Relaxed structures from a DFT study of NH2NH adsorbed on Mo(321) precovered with 6.3 I per nm²

They can include metastable forms and reference structures, such as a clean host or a free molecule. Learned potentials proposed many of the starting structures, and made any amorphous part.

A slab (H3I7Mo66N2), relaxed in rev-vdW-DF2 with the first 30 atoms held:
78
Lattice="9.9571 0 0 -1.9914 11.1768 0 0 0 25" pbc="T T F"
Mo 0 0 6
Mo 7.966 1.863 6
Mo 5.974 3.726 6
Mo 3.983 5.588 6
Mo 1.991 7.451 6
Mo 0 9.314 6
Mo 2.987 0.532 6.841
Mo 0.996 2.395 6.841
Mo 8.961 4.258 6.841
Mo 6.97 6.121 6.841
Mo 4.978 7.983 6.841
Mo 2.987 9.846 6.841
Mo 5.974 1.065 7.683
Mo 3.983 2.927 7.683
Mo 1.991 4.79 7.683
Mo 0 6.653 7.683
Mo 7.966 8.516 7.683
Mo 5.974 10.379 7.683
Mo 8.961 1.597 8.525
Mo 6.97 3.46 8.525
Mo 4.978 5.322 8.525
Mo 2.987 7.185 8.525
Mo 0.996 9.048 8.525
Mo -0.996 10.911 8.525
Mo 3.983 0.266 9.366
Mo 1.991 2.129 9.366
Mo 0 3.992 9.366
Mo 7.966 5.854 9.366
Mo 5.974 7.717 9.366
Mo 3.983 9.58 9.366
Mo 6.991 0.806 10.206
Mo 5.003 2.672 10.22
Mo 3.001 4.528 10.226
Mo 1.021 6.376 10.222
Mo -0.969 8.237 10.221
Mo 6.98 10.114 10.192
Mo 6.012 5.03 11.046
Mo 2.044 8.757 11.04
Mo 0.048 10.622 11.04
Mo 0.056 1.314 11.069
Mo 8.011 3.183 11.066
Mo 4.021 6.896 11.081
Mo 3.006 1.854 11.899
Mo 1.035 3.715 11.902
Mo 8.955 5.569 11.93
Mo 6.972 7.445 11.883
Mo 4.997 9.325 11.87
Mo 3.024 11.174 11.877
Mo 8.006 0.488 12.73
Mo 5.997 2.368 12.737
Mo 0.003 7.909 12.713
Mo 7.974 9.809 12.714
Mo 4.025 4.211 12.788
Mo 2.012 6.069 12.803
Mo 1.009 10.342 13.425
Mo 1.046 1.111 13.509
Mo 8.948 2.922 13.493
Mo 7.035 4.787 13.541
Mo 5.035 6.714 13.454
Mo 2.938 8.567 13.482
Mo 4.023 1.588 14.307
Mo 1.892 3.366 14.335
Mo 7.959 7.327 14.286
Mo 5.898 9.028 14.302
Mo 3.915 10.902 14.309
Mo -0.028 5.275 14.383
I -0.915 9.945 15.458
I 8.036 1.142 15.574
I 1.933 7.079 15.64
I 4.261 4.055 15.676
N 8.47 5.97 15.826
N 7.391 5.01 15.878
H 7.712 4.139 16.337
H 6.614 5.417 16.427
I 4.526 0.182 16.741
I 0.643 3.613 16.829
H 8.73 6.279 16.773
I 5.752 8.033 16.867

A slab (H3I7Mo66N2), relaxed in rev-vdW-DF2 with the first 30 atoms held:
78
Lattice="9.9571 0 0 -1.9914 11.1768 0 0 0 25" pbc="T T F"
Mo 0 0 6
Mo 7.966 1.863 6
Mo 5.974 3.726 6
Mo 3.983 5.588 6
Mo 1.991 7.451 6
Mo 0 9.314 6
Mo 2.987 0.532 6.841
Mo 0.996 2.395 6.841
Mo 8.961 4.258 6.841
Mo 6.97 6.121 6.841
Mo 4.978 7.983 6.841
Mo 2.987 9.846 6.841
Mo 5.974 1.065 7.683
Mo 3.983 2.927 7.683
Mo 1.991 4.79 7.683
Mo 0 6.653 7.683
Mo 7.966 8.516 7.683
Mo 5.974 10.379 7.683
Mo 8.961 1.597 8.525
Mo 6.97 3.46 8.525
Mo 4.978 5.322 8.525
Mo 2.987 7.185 8.525
Mo 0.996 9.048 8.525
Mo -0.996 10.911 8.525
Mo 3.983 0.266 9.366
Mo 1.991 2.129 9.366
Mo 0 3.992 9.366
Mo 7.966 5.854 9.366
Mo 5.974 7.717 9.366
Mo 3.983 9.58 9.366
Mo 6.994 0.809 10.22
Mo 4.993 2.665 10.226
Mo 3.012 4.513 10.222
Mo 1.022 6.375 10.221
Mo -0.986 8.252 10.192
Mo 6.991 10.12 10.207
Mo 8.004 3.167 11.046
Mo 4.036 6.894 11.041
Mo 2.04 8.759 11.04
Mo 0.045 1.32 11.066
Mo 6.013 5.033 11.081
Mo 0.056 10.627 11.069
Mo 3.026 1.853 11.902
Mo 0.99 3.705 11.929
Mo -0.993 5.582 11.882
Mo 6.99 7.462 11.87
Mo 5.016 9.31 11.877
Mo 3.006 11.168 11.899
Mo 7.988 0.505 12.737
Mo 1.995 6.045 12.713
Mo 0.009 7.947 12.714
Mo 8.006 9.802 12.731
Mo 6.016 2.348 12.789
Mo 4.004 4.206 12.802
Mo 2.999 8.48 13.426
Mo 0.981 1.059 13.492
Mo 9.027 2.924 13.54
Mo 7.027 4.851 13.454
Mo 4.93 6.704 13.483
Mo 1.046 10.425 13.509
Mo 3.883 1.503 14.336
Mo -0.005 5.464 14.284
Mo 7.891 7.163 14.305
Mo 5.907 9.038 14.308
Mo 4.022 10.902 14.307
Mo 1.964 3.413 14.381
I 1.076 8.079 15.458
I 3.923 5.217 15.64
I 8.038 10.454 15.574
I 6.252 2.193 15.676
N 0.503 4.107 15.824
N 9.384 3.144 15.877
H -0.251 2.272 16.331
H 8.607 3.548 16.429
I 4.527 9.497 16.74
I 2.635 1.751 16.829
H 0.766 4.417 16.771
I 7.731 6.172 16.87

A slab (H3I7Mo66N2), relaxed in rev-vdW-DF2 with the first 30 atoms held:
78
Lattice="9.9571 0 0 -1.9914 11.1768 0 0 0 25" pbc="T T F"
Mo 0 0 6
Mo 7.966 1.863 6
Mo 5.974 3.726 6
Mo 3.983 5.588 6
Mo 1.991 7.451 6
Mo 0 9.314 6
Mo 2.987 0.532 6.841
Mo 0.996 2.395 6.841
Mo 8.961 4.258 6.841
Mo 6.97 6.121 6.841
Mo 4.978 7.983 6.841
Mo 2.987 9.846 6.841
Mo 5.974 1.065 7.683
Mo 3.983 2.927 7.683
Mo 1.991 4.79 7.683
Mo 0 6.653 7.683
Mo 7.966 8.516 7.683
Mo 5.974 10.379 7.683
Mo 8.961 1.597 8.525
Mo 6.97 3.46 8.525
Mo 4.978 5.322 8.525
Mo 2.987 7.185 8.525
Mo 0.996 9.048 8.525
Mo -0.996 10.911 8.525
Mo 3.983 0.266 9.366
Mo 1.991 2.129 9.366
Mo 0 3.992 9.366
Mo 7.966 5.854 9.366
Mo 5.974 7.717 9.366
Mo 3.983 9.58 9.366
Mo 6.999 0.801 10.213
Mo 5.015 2.653 10.218
Mo 3.002 4.526 10.225
Mo 1.02 6.381 10.194
Mo -0.979 8.258 10.216
Mo 6.988 10.112 10.216
Mo 0.035 10.621 11.035
Mo 0.054 1.298 11.079
Mo 8.026 3.18 11.056
Mo 6.014 5.043 11.053
Mo 4.017 6.897 11.066
Mo 2.044 8.739 11.053
Mo 3.002 1.846 11.897
Mo 1.018 3.726 11.909
Mo -0.959 5.579 11.855
Mo 6.974 7.443 11.902
Mo 5.008 9.307 11.9
Mo 3.003 11.154 11.881
Mo 8.032 0.508 12.746
Mo 5.992 2.347 12.711
Mo 4.001 4.213 12.745
Mo 0.016 7.938 12.701
Mo 2.042 6.093 12.842
Mo 8.015 9.806 12.803
Mo 1.036 10.347 13.445
Mo 1.095 1.065 13.505
Mo 8.955 2.959 13.499
Mo 6.955 4.752 13.454
Mo 5.021 6.698 13.521
Mo 2.994 8.522 13.482
Mo 3.971 1.599 14.278
Mo 1.988 3.478 14.297
Mo -0.129 5.352 14.273
Mo 8.002 7.139 14.31
Mo 5.856 9.055 14.324
Mo 3.998 10.893 14.276
N 1.663 6.198 15.025
I 5.362 3.716 15.525
I 8.005 1.263 15.619
H 1.607 7.067 15.577
I -1.664 9.558 15.685
N 2.247 5.138 15.814
H 3.238 5.351 16.027
I 2.17 9.725 16.073
I 5.131 7.33 16.404
I 2.002 1.751 16.496
H 1.727 5.051 16.703
I 8.785 5.737 16.831

A slab (H3I7Mo66N2), relaxed in rev-vdW-DF2 with the first 30 atoms held:
78
Lattice="9.9571 0 0 -1.9914 11.1768 0 0 0 25" pbc="T T F"
Mo 0 0 6
Mo 7.966 1.863 6
Mo 5.974 3.726 6
Mo 3.983 5.588 6
Mo 1.991 7.451 6
Mo 0 9.314 6
Mo 2.987 0.532 6.841
Mo 0.996 2.395 6.841
Mo 8.961 4.258 6.841
Mo 6.97 6.121 6.841
Mo 4.978 7.983 6.841
Mo 2.987 9.846 6.841
Mo 5.974 1.065 7.683
Mo 3.983 2.927 7.683
Mo 1.991 4.79 7.683
Mo 0 6.653 7.683
Mo 7.966 8.516 7.683
Mo 5.974 10.379 7.683
Mo 8.961 1.597 8.525
Mo 6.97 3.46 8.525
Mo 4.978 5.322 8.525
Mo 2.987 7.185 8.525
Mo 0.996 9.048 8.525
Mo -0.996 10.911 8.525
Mo 3.983 0.266 9.366
Mo 1.991 2.129 9.366
Mo 0 3.992 9.366
Mo 7.966 5.854 9.366
Mo 5.974 7.717 9.366
Mo 3.983 9.58 9.366
Mo 7.002 0.805 10.208
Mo 4.985 2.669 10.213
Mo 2.998 4.515 10.224
Mo 1.014 6.387 10.229
Mo -0.983 8.252 10.205
Mo 6.994 10.123 10.21
Mo 8.009 3.179 11.046
Mo 4.024 6.892 11.04
Mo 0.059 1.325 11.061
Mo 6.006 5.043 11.072
Mo 2.032 8.756 11.053
Mo 0.051 10.618 11.079
Mo 3.018 1.855 11.911
Mo 1.017 3.743 11.922
Mo 8.956 5.585 11.89
Mo 6.983 7.462 11.864
Mo 5.023 9.316 11.879
Mo 3.005 11.157 11.868
Mo 7.976 0.488 12.723
Mo 6.002 2.332 12.712
Mo 8.012 9.811 12.741
Mo 3.991 4.205 12.795
Mo 1.977 6.035 12.76
Mo -0.005 7.897 12.765
Mo 3.016 8.481 13.431
Mo 0.978 1.135 13.499
Mo 8.969 2.937 13.463
Mo 6.994 4.853 13.466
Mo 4.937 6.727 13.469
Mo 1.063 10.437 13.512
Mo 3.991 1.465 14.298
Mo 7.871 7.17 14.286
Mo 5.958 9.038 14.318
Mo 4.011 10.961 14.3
Mo 1.94 3.45 14.442
Mo -0.021 5.324 14.415
I 7.047 2.353 15.497
I 1.129 8.267 15.46
I 4.229 5.078 15.551
I 8.069 10.564 15.567
N 0.81 4.251 16.055
H 0.185 3.505 16.397
I 4.586 9.625 16.738
I 2.989 1.737 16.842
I 8.023 6.142 16.82
N 1.365 5.003 17.147
H 1.947 4.369 17.711
H 0.591 5.344 17.733

A slab (I7Mo66), relaxed in rev-vdW-DF2 with the first 30 atoms held:
73
Lattice="9.9571 0 0 -1.9914 11.1768 0 0 0 25" pbc="T T F"
Mo 0 0 6
Mo 7.966 1.863 6
Mo 5.974 3.726 6
Mo 3.983 5.588 6
Mo 1.991 7.451 6
Mo 0 9.314 6
Mo 2.987 0.532 6.841
Mo 0.996 2.395 6.841
Mo 8.961 4.258 6.841
Mo 6.97 6.121 6.841
Mo 4.978 7.983 6.841
Mo 2.987 9.846 6.841
Mo 5.974 1.065 7.683
Mo 3.983 2.927 7.683
Mo 1.991 4.79 7.683
Mo 0 6.653 7.683
Mo 7.966 8.516 7.683
Mo 5.974 10.379 7.683
Mo 8.961 1.597 8.525
Mo 6.97 3.46 8.525
Mo 4.978 5.322 8.525
Mo 2.987 7.185 8.525
Mo 0.996 9.048 8.525
Mo -0.996 10.911 8.525
Mo 3.983 0.266 9.366
Mo 1.991 2.129 9.366
Mo 0 3.992 9.366
Mo 7.966 5.854 9.366
Mo 5.974 7.717 9.366
Mo 3.983 9.58 9.366
Mo 6.993 0.804 10.216
Mo 5.01 2.661 10.21
Mo 2.99 4.533 10.211
Mo 1.015 6.382 10.217
Mo -0.982 8.257 10.229
Mo 6.982 10.104 10.215
Mo 6.016 5.035 11.049
Mo 2.037 8.762 11.042
Mo 0.045 1.303 11.075
Mo 8.016 3.178 11.066
Mo 4.022 6.909 11.074
Mo 0.038 10.627 11.056
Mo 3.005 1.856 11.866
Mo 1.02 3.73 11.918
Mo -0.971 5.58 11.87
Mo 6.982 7.429 11.929
Mo 5.004 9.325 11.88
Mo 3.029 11.168 11.891
Mo 5.969 2.328 12.731
Mo 4.002 4.202 12.711
Mo 0.002 7.911 12.713
Mo 8.013 0.487 12.759
Mo 2 6.095 12.781
Mo 7.963 9.769 12.801
Mo 1.021 10.362 13.429
Mo 1.07 1.152 13.491
Mo 8.923 2.973 13.505
Mo 6.978 4.779 13.48
Mo 4.981 6.718 13.479
Mo 2.938 8.56 13.491
Mo 3.982 1.664 14.302
Mo 1.994 3.348 14.311
Mo 7.991 7.07 14.315
Mo 5.876 9.011 14.332
Mo 3.978 10.861 14.331
Mo -0.049 5.379 14.353
I 4.959 4.362 15.477
I -0.89 10.317 15.457
I 7.985 1.268 15.587
I 1.96 7.107 15.639
I 4.567 0.331 16.735
I 0.666 3.846 16.722
I 6.598 7.714 16.723
